First-principles data

Compound  Space group  System  Theory  Remark  Result
CePdGa6  P4/mmm  substitutional Li on the Ga site (Li_Ga) (next to 5 Ga), 1 in 24  PBEsol  -  largest spin moment on one atom 0.348 μB
CuBSSe  I212121  neutral Cu vacancy, 32-atom cell, from the pure elements  r2SCAN+D4  -  defect formation energy 0.44 eV
Ti3Co5B2  P4/mbm  neutral Ti-site vacancy (V_Ti) (8-fold site), 40-atom cell  HSE06  -  density of states within about 0.4 eV of the Fermi level 0.299 states/eV per atom
LaFe3B4O12  R32  neutral Fe vacancy, 40-atom cell, from the pure elements  r2SCAN  not the ground state  defect formation energy 8.06 eV
BaCa2Mg2Sn2  R-3m  Zn substituting for Mg, 1 in 8  PET-OMAD-S (machine-learned potential)  -  substitution energy -0.09 eV
chalcopyrite CuGaTe2  I-42d  Li substituting for Ga, 1 in 8  MACE-MPA-0 (machine-learned potential)  -  substitution energy -0.22 eV
As2S5 (arsenic pentasulfide)  C2/c  substitutional I on the S site (I_S) (site 2 of 3), 1 in 20  r2SCAN+D3(BJ)  -  substitution energy 0.33 eV
Ti3PtSe6  R-3  neutral Ti-site vacancy (V_Ti) (site 2 of 2), 30-atom cell  rev-vdW-DF2  -  density of states within about 0.4 eV of the Fermi level 0.547 states/eV per atom